First-principles data

[GAM] tetragonal TaNi4P2 in P42/mnm, (001)-oriented surface, thickness t = 5.2 Å: work function Φ = 4.6 eV
[GGA-PBEsol] monoclinic BaAu4As2 in C2/m, (100)-oriented surface, thickness t = 12.0 Å: work function Φ = 3.7 eV